crystal; symmetry; system; functional; remark; result
Zn2WO4; C2/c; at 300 K; r2SCAN+U; -; "lattice thermal conductivity along the a axis 1.7 W m⁻¹ K⁻¹; lattice contribution to the b-axis thermal conductivity 0.94 W m⁻¹ K⁻¹; κL along c 2.2 W m⁻¹ K⁻¹"
MgGa2Te4; I-42m; at 600 K; r2SCAN+rVV10; -; "lattice thermal conductivity along the a axis 3.8 W m⁻¹ K⁻¹; lattice contribution to the b-axis thermal conductivity 3.8 W m⁻¹ K⁻¹; κL along c 1.6 W m⁻¹ K⁻¹"
Zn2GeSiAs4; I-42m; at 300 K; r2SCAN; -; "lattice thermal conductivity 23 W m⁻¹ K⁻¹; lattice thermal conductivity without isotope scattering 24 W m⁻¹ K⁻¹; phonon thermal conductivity κph in grains of size 100 nm 8.6 W m⁻¹ K⁻¹; thermal diffusivity of the lattice 13 mm²/s; CV/V 1.73 MJ/(m³ K); heat-capacity-weighted anharmonic linewidth-to-frequency ratio in percent 0.58"
LiNiPO4 (lithium nickel phosphate); Cmcm; at 300 K; r2SCAN+U; -; "lattice thermal conductivity 9.4 W m⁻¹ K⁻¹; lattice thermal conductivity without isotope scattering 9.5 W m⁻¹ K⁻¹; phonon thermal conductivity κph in grains of size 100 nm 6.6 W m⁻¹ K⁻¹; thermal diffusivity of the lattice 3.2 mm²/s; CV/V 2.90 MJ/(m³ K); heat-capacity-weighted anharmonic linewidth-to-frequency ratio in percent 2.7"
AuOCl (gold oxychloride); R-3; at 300 K; r2SCAN; -; "lattice thermal conductivity along the a axis 3.7 W m⁻¹ K⁻¹; lattice contribution to the b-axis thermal conductivity 3.7 W m⁻¹ K⁻¹; κL along c 3.6 W m⁻¹ K⁻¹"
Zn2MnTa2O8; C2/c; at 300 K; r2SCAN+U; -; "lattice thermal conductivity along the a axis 3.2 W m⁻¹ K⁻¹; lattice contribution to the b-axis thermal conductivity 3.7 W m⁻¹ K⁻¹; κL along c 5.3 W m⁻¹ K⁻¹"
4H-ZnS; P63mc; at 600 K; r2SCAN; -; "lattice thermal conductivity along the a axis 13 W m⁻¹ K⁻¹; lattice contribution to the b-axis thermal conductivity 13 W m⁻¹ K⁻¹; κL along c 13 W m⁻¹ K⁻¹"
LaY7O12; C2/c; at 300 K; r2SCAN; -; "lattice thermal conductivity 7.9 W m⁻¹ K⁻¹; lattice thermal conductivity without isotope scattering 7.9 W m⁻¹ K⁻¹; phonon thermal conductivity κph in grains of size 100 nm 4.3 W m⁻¹ K⁻¹; thermal diffusivity of the lattice 3.6 mm²/s; CV/V 2.21 MJ/(m³ K); heat-capacity-weighted anharmonic linewidth-to-frequency ratio in percent 1.5"
MnZrO3; R3c; at 600 K; r2SCAN+U; -; "lattice thermal conductivity 3.6 W m⁻¹ K⁻¹; lattice thermal conductivity without isotope scattering 3.6 W m⁻¹ K⁻¹; phonon thermal conductivity κph in grains of size 100 nm 2.8 W m⁻¹ K⁻¹; thermal diffusivity of the lattice 1.1 mm²/s; CV/V 3.19 MJ/(m³ K); heat-capacity-weighted anharmonic linewidth-to-frequency ratio in percent 6.0"
orthorhombic FeAlO3; -; at 600 K; r2SCAN+U; -; "lattice thermal conductivity 3.7 W m⁻¹ K⁻¹; lattice thermal conductivity without isotope scattering 3.7 W m⁻¹ K⁻¹; phonon thermal conductivity κph in grains of size 100 nm 3.2 W m⁻¹ K⁻¹; thermal diffusivity of the lattice 0.98 mm²/s; CV/V 3.78 MJ/(m³ K); heat-capacity-weighted anharmonic linewidth-to-frequency ratio in percent 2.9"
huntite-type YbAB; -; at 300 K; r2SCAN; -; "lattice thermal conductivity along the a axis 5.4 W m⁻¹ K⁻¹; lattice contribution to the b-axis thermal conductivity 5.4 W m⁻¹ K⁻¹; κL along c 6.6 W m⁻¹ K⁻¹"
beta-sodium ferrite; -; at 600 K; r2SCAN+U; -; "lattice thermal conductivity along the a axis 3.4 W m⁻¹ K⁻¹; lattice contribution to the b-axis thermal conductivity 4.1 W m⁻¹ K⁻¹; κL along c 4.1 W m⁻¹ K⁻¹"
La2CoCrO6; R-3; at 600 K; r2SCAN+U; -; "lattice thermal conductivity 2.1 W m⁻¹ K⁻¹; lattice thermal conductivity without isotope scattering 2.1 W m⁻¹ K⁻¹; phonon thermal conductivity κph in grains of size 100 nm 2.0 W m⁻¹ K⁻¹; thermal diffusivity of the lattice 0.62 mm²/s; CV/V 3.39 MJ/(m³ K); heat-capacity-weighted anharmonic linewidth-to-frequency ratio in percent 6.1"
Cu2CdIn2Se5; Cm; at 300 K; r2SCAN+rVV10; -; "lattice thermal conductivity along the a axis 4.5 W m⁻¹ K⁻¹; lattice contribution to the b-axis thermal conductivity 4.7 W m⁻¹ K⁻¹; κL along c 4.3 W m⁻¹ K⁻¹"
Cu2ZnSnSe3S; Cm; at 300 K; r2SCAN; -; "lattice thermal conductivity along the a axis 6.8 W m⁻¹ K⁻¹; lattice contribution to the b-axis thermal conductivity 6.9 W m⁻¹ K⁻¹; κL along c 6.7 W m⁻¹ K⁻¹"
K2ThTeO6; Fm-3m; at 600 K; r2SCAN; -; "lattice thermal conductivity 2.9 W m⁻¹ K⁻¹; lattice thermal conductivity without isotope scattering 2.9 W m⁻¹ K⁻¹; phonon thermal conductivity κph in grains of size 100 nm 2.5 W m⁻¹ K⁻¹; thermal diffusivity of the lattice 1.1 mm²/s; CV/V 2.60 MJ/(m³ K); heat-capacity-weighted anharmonic linewidth-to-frequency ratio in percent 4.7"
Be2Ge2AsP3; C2; at 600 K; r2SCAN; -; "lattice thermal conductivity 23 W m⁻¹ K⁻¹; lattice thermal conductivity without isotope scattering 24 W m⁻¹ K⁻¹; phonon thermal conductivity κph in grains of size 100 nm 9.1 W m⁻¹ K⁻¹; thermal diffusivity of the lattice 11 mm²/s; CV/V 2.17 MJ/(m³ K); heat-capacity-weighted anharmonic linewidth-to-frequency ratio in percent 0.71"
CrVO4-type ferric phosphate; -; at 300 K; r2SCAN+U; -; "lattice thermal conductivity along the a axis 11 W m⁻¹ K⁻¹; lattice contribution to the b-axis thermal conductivity 8.7 W m⁻¹ K⁻¹; κL along c 7.1 W m⁻¹ K⁻¹"
Rb3BP2; C2/c; at 300 K; r2SCAN+rVV10; -; "lattice thermal conductivity along the a axis 0.84 W m⁻¹ K⁻¹; lattice contribution to the b-axis thermal conductivity 0.57 W m⁻¹ K⁻¹; κL along c 0.82 W m⁻¹ K⁻¹"
TiSn3O8; Immm; at 300 K; r2SCAN; -; "lattice thermal conductivity 21 W m⁻¹ K⁻¹; lattice thermal conductivity without isotope scattering 22 W m⁻¹ K⁻¹; phonon thermal conductivity κph in grains of size 100 nm 13 W m⁻¹ K⁻¹; thermal diffusivity of the lattice 8.1 mm²/s; CV/V 2.64 MJ/(m³ K); heat-capacity-weighted anharmonic linewidth-to-frequency ratio in percent 1.4"
CaScO(BO3); Pnma; at 300 K; r2SCAN; -; "lattice thermal conductivity 3.2 W m⁻¹ K⁻¹; lattice thermal conductivity without isotope scattering 3.3 W m⁻¹ K⁻¹; phonon thermal conductivity κph in grains of size 100 nm 2.6 W m⁻¹ K⁻¹; thermal diffusivity of the lattice 1.3 mm²/s; CV/V 2.45 MJ/(m³ K); heat-capacity-weighted anharmonic linewidth-to-frequency ratio in percent 4.8"
MgCr5S8; I-4m2; at 300 K; r2SCAN; -; "lattice thermal conductivity along the a axis 13 W m⁻¹ K⁻¹; lattice contribution to the b-axis thermal conductivity 13 W m⁻¹ K⁻¹; κL along c 10 W m⁻¹ K⁻¹"
MgAlB14 (aluminium magnesium boride); Imma; at 300 K; r2SCAN; "metallic, and in good metals electrons carry most of the heat; the lattice part leaves out scattering by electrons, so may be too high"; "lattice thermal conductivity along the a axis 16 W m⁻¹ K⁻¹; lattice contribution to the b-axis thermal conductivity 7.7 W m⁻¹ K⁻¹; κL along c 12 W m⁻¹ K⁻¹"
ZnBeTe2; I-42d; at 300 K; r2SCAN+rVV10; -; "lattice thermal conductivity along the a axis 17 W m⁻¹ K⁻¹; lattice contribution to the b-axis thermal conductivity 17 W m⁻¹ K⁻¹; κL along c 16 W m⁻¹ K⁻¹"